DFT results

When AgPtAu$_{6}$ (#139) is calculated with WC, the DOS within ~0.2 eV of E$_{F}$ is 0.304 states/eV per atom.
When Hf$_{5}$Zn$_{3}$ (#123) (-3% biaxial strain parallel to (001), zero out-of-plane strain) is calculated with PBEsol (remark: doubtful: the k-mesh, or the interpolation on it, may be too coarse), the DOS within ~0.2 eV of E$_{F}$ is 0.629 states/eV per atom.
When ScLi4Sn (F-43m) is calculated with LDA (VWN), the DOS within ~0.2 eV of E$_{F}$ is 0.851 states/eV per atom.
We ran GAM on TaSiP (P4/nmm) and found that its DOS within ~0.2 eV of E$_{F}$ is 0.233 states/eV per atom.